First-principles data

Calculations on Ca3EuBr8 (R-3m) with r²SCAN+rVV10 yield a DOS effective mass md* of the conduction band of 1.4 m_e, an effective density of states in the conduction band at 300 K of 4.2e+19 cm^-3, an energy offset of the next same-spin conduction band of 0.53 eV, an energy offset to the CBM of the other spin channel of 0.53 eV, a hole effective mass of 15 m_e and a hole density-of-states effective mass of 7.1 m_e.
With r2SCAN, we obtain for TeO2 (Fdd2) an average electron effective mass of 0.70 m_e.
With r2SCAN, we obtain for Ba5Si4 (C2/m) an average QTAIM atomic volume of Ba of 31.3 Å^3 and an average QTAIM atomic volume of Si of 36.5 Å^3.
With r²SCAN+rVV10 shifted to the HSE06 gap, we obtain for RaLiP (Pnma) a refractive index at 589 nm for light polarized along a of 3.62, a real part of the refractive index for E ∥ b at 589 nm of 3.40 and a nc(589 nm) of 3.92.
With r2SCAN, we obtain for Lu2GeO5 (C2/c) a formation energy from the elements of -3.14 eV atom⁻¹.
Calculations on Pt4Pd5Sc4 (I4/m) with r2SCAN yield an interband imaginary permittivity ε″ at 3 eV of 16 and an interband imaginary permittivity ε″ at 5 eV of 9.3.
Calculations on SnIn4Ca (Cmcm) with r2SCAN yield a shortest In–In bond length of 3.01 Å, a closest Ca–Sn contact distance of 3.23 Å and a closest In–Sn contact distance of 3.23 Å.
With r2SCAN, we obtain for SnPt2Ba5 (I4/mcm) a bulk resistivity times mean free path along the axis where the product is largest of 72.2 ×10⁻¹⁶ Ω m² and a spin polarization P of the electric current of -21 %.
With r2SCAN, we obtain for ReLuCa2O6 (P21/c) an O 2p electron count per atom (filled states) of 5.1 and a mean energy of the filled oxygen 2p states measured from the valence band edge of -4.48 eV.
Calculations on HfCuRbTeS2 (Cmcm) with r²SCAN+rVV10 yield an average QTAIM atomic volume of Rb of 28.3 Å^3, an average QTAIM atomic volume of Cu of 13.5 Å^3, an average QTAIM atomic volume of Hf of 13.2 Å^3, an average QTAIM atomic volume of Te of 37.4 Å^3 and an average QTAIM atomic volume of S of 30.4 Å^3.
With r2SCAN, we obtain for Ba2CaPdO6 (Fm-3m) a local magnetic moment on Pd of 0.50 μB and a local magnetic moment on O of 0.21 μB.
Calculations on Bi2Ag3Cs3 (R-3m) with r²SCAN+rVV10 yield a closest Ag–Bi contact distance of 2.78 Å and a closest Cs–Bi contact distance of 3.80 Å.